Calculated properties

TiWP in Pmmn was studied in rVV10 (remark: doubtful: it includes the strain energy of another functional's geometry), where its E_form equals -0.47 eV per atom.
Within DFT (PBEsol), CaCdSn2P4 in I-4 is found to have an elastic stiffness constant C13 of 49.56 GPa, an elastic stiffness constant C33 of 60.19 GPa, an elastic stiffness constant C44 of 21.98 GPa, a polycrystalline Poisson's ratio ν (Hill average) of 0.374, a longitudinal wave velocity of the polycrystalline aggregate of 4.396 km/s and a shear sound speed (polycrystalline) of 1.972 km/s.
Within DFT (PBEsol), Mg2Rh in C2/m is found to have a DOS within ~0.4 eV of EF of 0.338 states/eV per atom.
InAl2As3 in P3m1 was studied in rSCAN (remark: doubtful: it includes the strain energy of another functional's geometry), where its E_form equals -0.54 eV per atom.